Crystal  Case  Method  Remark  Result
amorphous GeSe  reaction Ge-Se + HCl → Ge-Cl + H-Se of one molecule with one Ge-Se bond, at one 2.4 Å bond picked as typical, with the attacked Ge bonded to 2 Se and 2 Ge, and the leaving Se to 2 Ge at an angle of 96° to the bond  PBE0-D3(BJ) on r2SCAN+rVV10 geometries  a learned potential made the glass  theoretical E_LUMO − E_HOMO at Γ for the starting cell without the molecule 1.97 eV; theoretical HOMO–LUMO gap of the reactant-complex cell at Γ 1.95 eV
amorphous-phase Zr₂Al₂O₇  reaction Zr-O + HCl → Zr-Cl + H-O of one molecule with one Zr-O bond, one bond, 2.17 Å, low-TS and low-product site, attacked Zr: 7 O, leaving O: 1 Al, 2 Zr, at 99° and 138° to the bond  r2SCAN+rVV10  a learned potential made the glass; the molecule falls apart with no barrier; the attacked bond doesn't fully break  theoretical E_g(Γ) of the product cell 3.80 eV
Si₄₀C₄₄H₆₀ model of a-SiC:H at 42 at% H  reaction Si-CH3 + CH3OH → Si-OCH3 + CH4 of one molecule with one Si-CH3 bond, at one 1.89 Å Si–C bond chosen for a low-energy product, with the attacked Si bonded to 4 C and the leaving C bonded to 3 H and 1 Si at 104°, 109° and 122° to the bond  PBE0-D3(BJ) on r2SCAN+rVV10 geometries  the glass is a bond-switching model  theoretical E_LUMO − E_HOMO at Γ for the starting cell without the molecule 4.32 eV; theoretical HOMO–LUMO gap of the reactant-complex cell at Γ 4.33 eV; theoretical zone-centre energy gap of the cell at the reaction's saddle point 4.29 eV; theoretical E_g(Γ) of the product cell 4.33 eV
amorphous-phase As₂Se₃  reaction As-As + HF → As-F + H-As of one molecule with one As-As bond, typical single bond, r = 2.46 Å, attacked As (2 Se, 1 As), leaving As (2 Se, 1 As, at 88° and 105° to the bond)  r2SCAN+rVV10  a learned potential made the glass; the highest of 2 saddles  theoretical zone-centre energy gap of the cell at the reaction's saddle point 1.34 eV
borophosphosilicate glass with three B and two P to 14 Si (modelled as Si28B6P4O75)  reaction Si-O + HCl → Si-Cl + H-O of one molecule with one Si-O bond, at one 1.6 Å bond picked as typical, with the attacked Si bonded to 4 O, and the leaving O to 2 Si at an angle of 138° to the bond  PBE0-D3(BJ) on r2SCAN+rVV10 geometries  the glass is a bond-switching model; the attacked bond doesn't fully break  theoretical zone-centre energy gap of the cell at the reaction's saddle point 6.49 eV; theoretical E_g(Γ) of the product cell 6.74 eV
amorphous LaAlO3  reaction Al-O + HF → Al-F + H-O of one molecule with one Al-O bond, at one 1.76 Å bond picked for a low transition state, with the attacked Al bonded to 4 O, and the leaving O to 1 Al and 3 La at angles of 84°, 123° and 131° to the bond  PBE0-D3(BJ) on r2SCAN+rVV10 geometries  a learned potential made the glass  theoretical E_LUMO − E_HOMO at Γ for the starting cell without the molecule 5.87 eV
hydrogenated amorphous silicon, with 10% H (modelled as H12Si108)  reaction Si-Si + H2S → Si-SH + H-Si of one molecule with one Si-Si bond, at one 2.35 Å bond picked for a low transition state, with the attacked Si bonded to 4 Si, and the leaving Si to 4 Si at angles of 99°, 104° and 119° to the bond  PBE0-D3(BJ) on r2SCAN+rVV10 geometries  a learned potential made the glass  theoretical E_LUMO − E_HOMO at Γ for the starting cell without the molecule 2.23 eV; theoretical HOMO–LUMO gap of the reactant-complex cell at Γ 2.15 eV; theoretical E_g(Γ) of the product cell 2.03 eV
amorphous-phase GeSe₂  reaction Ge-Se + HF → Ge-F + H-Se of one molecule with one Ge-Se bond, one typical bond, r = 2.41 Å, θ(Ge–Se–Ge) = 103°, nearest neighbors of attacked Ge: 4 Se, of leaving Se: 2 Ge  PBE0-D3(BJ) on r2SCAN+rVV10 geometries  a learned potential made the glass; a higher saddle may lie on the way  theoretical zone-centre energy gap of the cell at the reaction's saddle point 2.49 eV